First-principles data

ordered Ta0.25Nb0.75N (Pmm2) was studied in DFT-PBE, where its effective mass of electrons equals 0.48 m₀.
NaBBr4 (Cmcm) was studied in PBE+D3(BJ) (remark: doubtful: it relaxed to a cell whose proportions differ from the given one's by over 8%; without LO-TO splitting), where its highest optical phonon frequency at Γ equals 583 cm-1.
Ni (Fm-3m) (no spin) was studied in AM05 (remark: doubtful: the average over energy may be far from the value at the Fermi level itself, and can even change the other way), where its density of states N(E) averaged over approximately EF ± 0.4 eV equals 2.105 states/eV per atom.
A two-dimensional (2D) nanosheet of ordered GeS1.5Se0.5 was studied in DFT-PBE (remark: doubtful: the gap is so narrow that the bands may be inverted), where its effective mass of electrons equals 0.29 m₀.